DFT results

| Crystal | Case | Functional | Remark | Result |
|---|---|---|---|---|
| outward diffusion of B at the Rh(100) surface | 1.7 B atoms/nm², from its most stable site 2.15 to 4.3 Å deep to that up to 2.15 Å deep | BEEF-vdW on rescaled rev-vdW-DF2 geometries | not checked against measurements | overall energy barrier without zero-point correction 1.83 eV |
| inward B transport at the spin-polarized, ferromagnetic Ni(111) surface | 2.1 × 10¹⁴ B atoms/cm², migration from the most favorable site no deeper than 2.15 Å to the most favorable one 2.15–4.3 Å deep | BEEF-vdW on rescaled rev-vdW-DF2 geometries | not checked against measurements | overall energy barrier without zero-point correction 1.67 eV |
| Ru(10-10) with 4.4×10¹⁴ F/cm² on its terrace | etch step *RuF2 + *F → RuF3(g) (the Ru is an adatom, and takes F from the terrace), simulation cell with a 0.92 nm² cross-section parallel to the surface | rev-vdW-DF2//r²SCAN+rVV10 | not checked against measurements; its electronic state is in doubt; r2SCAN+rVV10's magnetism here may be an artefact; the open-shell product is less sure | overall activation barrier including product desorption (maximum energy increase from any state to a subsequent one) 4.79 eV |
| B penetration into hexagonal MoSi2 through its Si-terminated (10-11) surface | starting at the energetically preferred surface site and ending at the preferred site in the first 2.15 Å below the surface, 1.4 B atoms/nm² | r²SCAN+rVV10 on rescaled rev-vdW-DF2 geometries | not checked against measurements | overall energy barrier without zero-point correction 1.31 eV |
| AlN(10-10) passivated with one NH2 group per top-layer Al and one H atom per top-layer N | reaction N-H* + N-Ti(NH2)3* → (N)2Ti(NH2)2* + NH3 (condensation; following N-H* + TiCl4 → N-TiCl3* + HCl and then N-TiCl3* + NH3 → N-TiCl2(NH2)* + HCl and then N-TiCl2(NH2)* + NH3 → N-TiCl(NH2)2* + HCl and then N-TiCl(NH2)2* + NH3 → N-Ti(NH2)3* + HCl; the grafted Ti is bonded to one NH and one NH2 of the surface), calculated in a cell of 0.93 square nanometers | HSE06-D3(BJ)//r²SCAN+rVV10 | not checked against measurements; the path ends above the lowest product, and the step's own rise may be far lower | overall Ea (max. rise from any state to a later state, incl. desorption) 0.82 eV |
| O penetration into γ-TiAl through its Al-terminated (110) surface | indices of the four-atom cell, the most weakly bound atom of an adsorbed layer of 10.2 O atoms/nm² (7 per cell), with the others left on the surface, from its most stable site up to 2.15 Å deep to that 2.15 to 5 Å deep | BEEF-vdW on rescaled rev-vdW-DF2 geometries | not checked against measurements; metastable, as a structure with another adatom moved lies lower | overall energy barrier without zero-point correction 1.42 eV |
| Si(111), with one H on each top Si atom | etch step (*Si)SiHF2 + H(g) → *Si• + SiH2F2(g) (H• breaking the last Si-Si back bond), 1.15 nm² cell | HSE06-D3(BJ)//r²SCAN+rVV10 with a ωB97M-V cluster correction | r2SCAN+rVV10 missed its lab check on barriers; no saddle was found; semilocal DFT tends to lower or remove radicals' barriers | overall activation barrier including product desorption (maximum energy increase from any state to a subsequent one) 0.24 eV |
| TiN(111), with a full layer of NH in the places of the next N | reaction N-H* + TiBr4 → N-TiBr3* + HBr (first ligand exchange), cell cross-section 0.93 nm² parallel to the surface | rev-vdW-DF2//r²SCAN+rVV10 | r2SCAN+rVV10 missed its lab check on barriers; a higher saddle may lie on the way; a lower path may exist; the path ends above the lowest product, and the step's own rise may be far lower | effective energy barrier including the desorption step (largest climb from any state to any later state) 1.02 eV |
| fluorinated wurtzite ZnO(0001), with 5.6 bridging F per nm² | etch step *ZnF2 + *O + HF(g) + H2O(g) → *ZnF2-F + *O-H + H2O(g), where F is shared with Zn and Zn (HF splitting its H-F bond over ZnF2 and O, with H2O as the proton's relay), simulation cell with a 1.08 nm² cross-section parallel to the surface | HSE06-D3(BJ)//r²SCAN+rVV10 | not checked against measurements; a higher saddle may lie on the way; other bonds change too; the barrier may be largely the molecule's release from another site; the polar slab has an unscreened field | overall activation barrier including product desorption (maximum energy increase from any state to a subsequent one) 1.39 eV |
| bare α-quartz SiO2(0001), dangling bonds closed as Si–O–Si bridges | etch step (*O)2SiF2 + HF(g) + H2O(g) → (*O)SiF3 + *OH + H2O(g) (HF breaking the Si-O back bond, with H2O as the proton's relay; once the site has reacted with 2 HF), computational cell spanning 1.44 nm² in the surface plane | HSE06-D3(BJ)//r²SCAN+rVV10 with a ωB97M-V cluster correction | r2SCAN+rVV10 missed its lab check on barriers; a better way to the gas may need less | overall Ea (max. rise from any state to a later one, incl. desorption) 0.57 eV |
| non-crystalline AlF3 | ligand transfer F* + Hacac → acac* + HF, which hands acac to a top Al atom (originally bonded to 5 F), simulation cell with a 1.39 nm² cross-section parallel to the surface | ωB97M-V//r²SCAN+rVV10 | r2SCAN+rVV10 missed its lab check on barriers; a higher saddle may lie on the way; a lower path may exist; one site of one small amorphous model; the barrier may be largely the molecule's release from another site; the product has a lower form | overall activation barrier including product desorption (maximum energy increase from any state to a subsequent one) 2.82 eV |
| LaF3 (0001) surface | ligand transfer F* + BCl3 → Cl* + BFCl2, which hands Cl to a top La atom (originally bonded to 9 F; already with 2 Cl in place of as many F), simulation cell with a 1.33 nm² cross-section parallel to the surface | r²SCAN+rVV10 | this method missed its lab check on barriers; a more strongly bound state lies off this path; other bonds change too; the saddle may be that of another motion | overall activation barrier including product desorption (maximum energy increase from any state to a subsequent one) 0.51 eV |
| inward diffusion of H at the W(100) surface | 1.2 H atoms/nm², from its most stable site up to 2.15 Å deep to that 2.15 to 4.3 Å deep | r²SCAN+rVV10 on rescaled rev-vdW-DF2 geometries | the same calculation in rev-vdW-DF2 missed its lab check | overall energy barrier without zero-point correction 0.46 eV |
| fluorinated m-HfO2(-111) with 18.3 F/nm² | ligand transfer F* + TiCl4 → Cl* + TiFCl3, which hands Cl to a top Hf atom (originally bonded to 5 F and 3 O; already with 2 Cl in place of as many F; already 2.8 Å from its original site), simulation cell with a 1.31 nm² cross-section parallel to the surface | ωB97M-V//r²SCAN+rVV10 | r2SCAN+rVV10 missed its lab check on barriers; a higher saddle may lie on the way; a ligand has nearly transferred in the adsorbed state; a lower path may exist; a more strongly bound state lies off this path; includes a rearrangement after desorption; the barrier may be largely the molecule's release from another site; the starting surface has a lower form; the surface is metastable, as it has a lower form | overall activation barrier including product desorption (maximum energy increase from any state to a subsequent one) 1.60 eV |
| a-Si3N4 surface at coverages of 4.3 nm⁻² for NH2 and 4.3 nm⁻² for NH | etch step (*N)SiF3 + HF(g) + HF(g) → *NH + HF(g) + SiF4(g) (HF breaking the last Si-N back bond, with a second HF as the proton's relay; once the site has reacted with 2 HF), at the Si atom initially coordinated to three F at 1.57, 1.58 and 1.59 Å and one N at 1.68 Å, breaking the 1.68 Å bond, 1.16 nm² supercell | RPBE//r²SCAN+rVV10 | r2SCAN+rVV10 missed its lab check on barriers; a barrierless path may exist; a better way to the gas may need less; a higher saddle may lie on the way; a proton is already shared or passed in the adsorbed state; its edge-sharing tetrahedra may be unusually reactive; one patch of a glass that a learned potential made; one site of one small amorphous model; the reference surface relaxed to a lower form; the saddle covers only a later part of the step; the surface is metastable, as it has a lower form | overall Ea (max. rise from any state to a later one, incl. desorption) 1.03 eV |
| outward diffusion of N at the Mo(111) surface | the most weakly bound atom of an adsorbed layer of 9.7 N atoms/nm² (5 per cell), with the others left on the surface, from its most stable site up to 2.15 Å deep to that on the surface | RPBE on rescaled rev-vdW-DF2 geometries | not checked against measurements; the layer reconstructs the surface, and other reconstructions may be lower; metastable, as a structure with one of the layer's atoms under the surface lies lower; a whole plane shifted sideways, so it may depend on the slab's size; the saddle leads to a state with another adatom moved | overall energy barrier without zero-point correction 1.14 eV |
| InF3 (01-12) surface | ligand transfer F* + SiCl2(CH3)2 → Cl* + SiFCl(CH3)2, which hands Cl to a top In atom (originally bonded to 6 F), simulation cell with a 1.17 nm² cross-section parallel to the surface | ωB97M-V//r²SCAN+rVV10 | r2SCAN+rVV10 missed its lab check on barriers; a more strongly bound state lies off this path | overall activation barrier including product desorption (maximum energy increase from any state to a subsequent one) 0.45 eV |
| hydroxylated hexagonal La2O3(0001) surface with 10.0 OH/nm² | reaction O-H* + O-Zr(C5H5)(NMe2)2* → (O)2Zr(C5H5)(NMe2)* + HNMe2 (later ligand exchange; following O-H* + ZrCp(NMe2)3 → O-Zr(C5H5)(NMe2)2* + HNMe2; the grafted Zr is bonded to one O and one OH of the surface), cell cross-section 1.20 nm² parallel to the surface | HSE06-D3(BJ)//r²SCAN+rVV10 | r2SCAN+rVV10 missed its lab check on barriers; may be largely strain; other bonds change too; the path ends above the lowest product, and the step's own rise may be far lower | effective energy barrier including the desorption step (largest climb from any state to any later state) 0.65 eV |
| HfF4 (100) surface | ligand transfer F* + Ga(CH3)3 → CH3* + GaF(CH3)2, which hands CH3 to a top Hf atom (originally bonded to 6 F), simulation cell with a 1.52 nm² cross-section parallel to the surface | r²SCAN+rVV10 | this method missed its lab check on barriers; a lower path may exist; a more strongly bound state lies off this path | overall activation barrier including product desorption (maximum energy increase from any state to a subsequent one) 2.06 eV |
| clean (110) surface of GaP | etch step *Ga + *PH2 + HCl(g) → *Ga-Cl + PH3(g) (HCl turning PH2 into PH3; once the site has reacted with 2 HCl), simulation cell with a 1.25 nm² cross-section parallel to the surface | RPBE//r²SCAN+rVV10 | not checked against measurements; a better way to the gas may need less; a lower path may exist; the saddle may be that of another motion | overall activation barrier including product desorption (maximum energy increase from any state to a subsequent one) 0.84 eV |
| inward migration of atomic oxygen at the (111) surface of platinum | weakest-bound of 5 O adatoms per supercell (10.6 atoms/nm²), from its preferred subsurface site in the top 2.15 Å to its preferred site 2.15 to 4.3 Å below the surface, others still adsorbed | rev-vdW-DF2 | not checked against measurements; the layer reconstructs the surface, and other reconstructions may be lower; the saddle leads to a state with a displaced host atom | overall energy barrier without zero-point correction 0.88 eV; change in the energy barrier on including zero-point energy -0.04 eV; attempt frequency at 300 °C 9.7e+12 s⁻¹ |
| pristine anatase TiO2(101) | etch step *Ti + *OH + HBr(g) → *Ti-Br + H2O(g) (HBr turning OH into H2O; once the site has reacted with 1 HBr), computational cell spanning 1.16 nm² in the surface plane | r²SCAN+rVV10 | not checked against measurements; a higher saddle may lie on the way; includes a rearrangement after desorption; the barrier may be largely the molecule's release from another site | overall Ea (max. rise from any state to a later one, incl. desorption) 0.85 eV |
| bare GaAs(110) slab | etch step (*As)2(*AsBr)GaBr → the surface without it + GaBr(g) (GaBr leaving; once the site has reacted with 1 Br2), computational cell spanning 1.35 nm² in the surface plane | HSE06-D3(BJ)//r²SCAN+rVV10 | not checked against measurements; a spin crossing wasn't calculated; it's only for a move to another site; the saddle may be that of another motion | overall Ea (max. rise from any state to a later one, incl. desorption) 2.94 eV |
| hydrogen outdiffusion at the titanium (0001) surface | 1.9 × 10¹⁴ H atoms/cm², migration from the most favorable site 2.15–4.3 Å deep to the most favorable one no deeper than 2.15 Å | RPBE on rescaled rev-vdW-DF2 geometries | the same calculation in rev-vdW-DF2 missed its lab check; magnetic, but relaxed without spin | overall energy barrier without zero-point correction 0.50 eV |